First-principles data

1. Zn2HfGeO6 (P2_1/c, #14): r2SCAN+rVV10 theoretical smallest direct gap 3.19 eV
2. Ca3SnO4 (R3m, #160): r2SCAN meta-GGA theoretical smallest direct gap 2.22 eV
3. InGa3Te8Cl12 (R32, #155): HSE06 hybrid DFT theoretical smallest direct gap 2.04 eV, theoretical band gap with SOC 1.76 eV
4. Zn4P2S (P4_2/nmc, #137): HSE06 hybrid DFT theoretical smallest direct gap 1.81 eV